DFT results

With r2SCAN+rVV10, we obtain for In5Ir [I4/mcm] an E_f of -0.18 eV per atom. Calculations on V2CrCsO7 [P2/c] with r2SCAN+U yield a theoretical E_gap of 1.88 eV. With DFT (r2SCAN), we obtain for the (01-15) facet of Ru4V3Si [R-3m] a work function of 4.14 eV. With DFT (r2SCAN), we obtain for Ga6PdCa [P4/mmm] an E_f of -0.45 eV per atom. Calculations on Ba2SrC3O9 [P63mc] with diffusion Monte Carlo on cohesion (with LDA's fixed nodes) yield an atomisation energy per atom calculated with diffusion QMC of 5.94 eV per atom. Calculations on the (101) surface of V3Mo2B6 [Cmmm] with DFT (r2SCAN) yield a work function of 4.63 eV. Calculations on Bi4In4Ba3 [Immm] with r2SCAN+rVV10 yield an average volume per atom of 35.2 Å³/atom. With DFT (r2SCAN), we obtain for Th2Zn17-type Sm2Fe15Al2 [R-3m] (remark: 4f moments left out) a largest local moment of 2.81 μB, a μ_0M of 1.59 T, a magnitude of the spin polarisation P at the Fermi energy of 51 % and a min(E_non-FM) − E_FM of 105 meV per magnetic atom.